- O dangling bond (backed by one Si) with added H near the interface of SiO2 on Si(001) (model 3), z = 5.4 Å into amorphous SiO<sub>2</sub>, with z = 0 at interface 1: DFT-r2SCAN (remark: one site in one model; a lower structure may be missing; the same calculation in HSE06 missed its lab check) binding energy (positive if bound) relative to interstitial H 5.4 Å into the amorphous SiO2 (Fermi level at the VBM of Si) 3.50 eV, binding energy (positive if bound) relative to interstitial H 5.4 Å into the amorphous SiO2 (Fermi level at mid-gap of Si) 3.50 eV, binding energy (positive if bound) relative to interstitial H 5.4 Å into the amorphous SiO2 (Fermi level at the CBM of Si) 3.50 eV